When gold gallium hafnium oxide (AuGaHfO$_{3}$) in P2$_{1}$/c is calculated with r2SCAN+rVV10, the formation energy is -2.47 eV per atom. When nickel oxide (NiO) in P6$_{3}$/mmc is calculated with HSE06 hybrid DFT, the mean altermagnetic splitting in HSE06 is 0.019 eV. We ran r2SCAN+rVV10 on molybdenum manganese arsenide (MoMn$_{3}$As$_{3}$) in P4/nmm and found that its density is 7.14 g/cm³, its energy above competing phases is 178 meV/atom, its cohesive energy is 3.87 eV/atom and its states at Fermi level is 0.27 per eV per atom. We ran r2SCAN+rVV10 on As$_{2}$NiS$_{4}$ in C2/m and found that its density is 3.96 g/cm³, its energy above competing phases is 41 meV/atom and its cohesive energy is 3.58 eV/atom.